Computed values

Formula	Case	Theory	Remark	Core-level C 1s binding-energy shift (relative to C bonded to 3 H and C in gaseous MeCHO) [eV]
non-crystalline Si₃N₄ functionalized with NH₂ at 4.3 groups/nm² and NH at 4.3 groups/nm²	C atom (in C2H4O; bonded to 3 H and C) of reacted MeCHO (inserted into a surface Si-N bond), coverage 0.86 per nm²	PBEsol ΔSCF on r²SCAN+rVV10 geometries	not checked against measurements; one small patch, and a learned potential made the glass; the surface is metastable, as it has a lower form; other products may be lower	-2.25